Computed values

compound & space group & system & theory & remark & ΔE$_f$ [eV] \\
\hline
Ca2 Hg1 I4 & R-3m & neutral mercury vacancy, 28-atom supercell, referenced to the pure elements & rVV10 & - & 0.02 \\
Ba4 In6 Sr1 & P-6m2 & neutral indium vacancy (10-fold site), 33-atom supercell, referenced to the pure elements & HSE06 & doubtful: it includes the strain energy of another functional's geometry & 1.16 \\
LaScC & Pmmn & neutral Sc interstitial, 36-atom cell, from the pure elements & r2SCAN & - & 1.14 \\
Pb3SnSSe3 & Amm2 & neutral Se interstitial, 32-atom cell, from the pure elements & LAK & doubtful: it includes the strain energy of another functional's geometry & 2.13 \\
Ga1 In5 P2 Sb4 & Pmm2 & neutral gallium on the phosphorus site (next to 2 Ga and 2 In), 24-atom supercell, referenced to the pure elements & rMS-RPBEl & doubtful: it includes the strain energy of another functional's geometry & 1.07 \\
C1 Ge3 Sn2 & Cm & neutral carbon self-interstitial, 30-atom supercell, referenced to the pure elements & r2SCAN+rVV10 & doubtful: it includes the strain energy of another functional's geometry & 1.27 \\
cadmium dichloride & - & neutral cadmium vacancy in a sheet, 36-site supercell, μ_Cl at the Cl-rich limit & r2SCAN & - & 2.59 \\
Hf3ZrSb2As2 & P3m1 & neutral Hf vacancy (site 3 of 3), 32-atom cell, from the pure elements & PET-OMat-S (machine-learned potential) & - & 1.46 \\
Ag1 Au6 Sr2 Zn1 & C2/m & neutral gold vacancy (site 1 of 2), 30-atom supercell, referenced to the pure elements & PET-OMAD-S (machine-learned potential) & - & 0.56 \\
As2 Be1 Ge1 Na2 & P3m1 & neutral germanium on the arsenic site (next to 3 Ge), 54-atom supercell, referenced to the pure elements & PET-OMat-S (machine-learned potential) & - & 0.91 \\
LaNi8P2 & C2/m & neutral Ni vacancy (next to 9 Ni and 1 P), 33-atom cell, from the pure elements & r2SCAN & - & 1.43 \\
C3 O1 Zr4 & Cmmm & neutral carbon vacancy (site 2 of 2), 32-atom supercell, referenced to the pure elements & PBEsol & - & 1.25 \\
PtNiF2 & R-3m & neutral Pt-on-Ni antisite, 36-atom cell, from the pure elements & PBEsol & - & 4.40 \\
Al1 As4 Ga4 Sb1 & R3m & neutral gallium vacancy (site 1 of 4), 30-atom supercell, referenced to the pure elements & PBEsol & - & 2.63 \\
Hf6PtIn2 & P-62m & neutral Hf-on-In antisite, 27-atom cell, from the pure elements & r2SCAN+SOC & - & 0.87 \\
Ba2 F6 Mg1 & P-3m1 & neutral lithium in an interstitial position, 27-atom supercell, referenced to the pure elements & r2SCAN & - & 1.98 \\